1. Mg$_5$O$_3$ [I4/mmm]: DFT (r2SCAN) energy of formation -2.1 eV/atom
2. Ru$_3$VSi$_2$ [Cmcm]: DFT (r2SCAN) energy of formation -0.6 eV/atom
3. AlHf$_6$P$_2$ [Ibam]: r²SCAN+rVV10 density 11.71 g/cm³, cohesive energy 6.51 eV/atom, states at Fermi level 0.309 per eV per atom
4. Al$_3$Fe$_3$Mn$_2$ [Immm]: DFT (r2SCAN) net moment 0.0 μB/atom
5. Zn$_2$Ni$_4$VTiSb$_4$ [P$\bar{4}$2m]: DFT (r2SCAN) largest atomic moment 1.78 μB, magnetisation 0.00 T, size of the spin polarisation at Fermi level 0.00 %, lead of parallel spins over the best other order -32 meV per magnetic atom
6. SrCuAsF7 [P21/m]: DFT (r2SCAN) volume 16 Å³/atom
7. ZrO$_2$ [Pbcn]: r²SCAN+U net moment 0.0 μB/atom
8. OsRhYS$_5$ [Pca2$_1$]: r²SCAN+rVV10 volume 18 Å³/atom
9. Sr3LaWN5 [P21/c, no. 14]: DFT (r2SCAN) density 5.98 g/cm³, energy above competing phases 44 meV/atom
10. CrPoI [F-43m]: DFT (r2SCAN) magnetisation μ0M in r2SCAN 0.00 T
11. Mn$_4$MgTe$_5$ [I4/mmm], (001) face: r²SCAN+rVV10 surface energy 0.1 J/m2
12. Al$_5$Au$_2$Mg$_3$ [P$\bar{1}$]: DFT (r2SCAN) net moment 0.0 μB/atom